Computed values

formula  space group  case  functional  mean IS (vs. CaSnO3 or SnO2) [mm/s]
Mg2Pd4Sn3 intermetallic  C2/m, monoclinic  tin-119 Mössbauer spectra  r2SCAN  1.67
Ca2CoSn8 intermetallic  P4/mmm, tetragonal  tin-119 Mössbauer spectra  r2SCAN  2.44
Ba2Au3Sn6 intermetallic  P-62m, hexagonal  tin-119 Mössbauer spectra  r2SCAN  2.32
RhSn2 intermetallic  Cmce, orthorhombic  tin-119 Mössbauer spectra  r2SCAN  1.90
strontium tin arsenide Sr14Sn3As12  R3, rhombohedral  tin-119 Mössbauer spectra  r2SCAN+rVV10  2.08
Ag4Au2Sn3 intermetallic  C2/m, monoclinic  tin-119 Mössbauer spectra  r2SCAN  2.19
BaYSn3 intermetallic  Cmcm, orthorhombic  tin-119 Mössbauer spectra  r2SCAN  2.13
Sr3Ag3Sn8  C2/m  119Sn Mössbauer spectrum  r2SCAN  2.40